DFT results

r2SCAN-D4//ωB97X-D3(BJ) run on gas-phase dissociation SiMe3(NEt2) → SiMe3 + NEt2 (remark: not checked against measurements) finished: BDE(0 K) = 3.65 eV
r2SCAN-D4//ωB97X-D3(BJ) run on the gas-phase dissociation InClBr2 → InClBr + Br (remark: not checked against measurements) finished: BDE(0 K) = 3.13 eV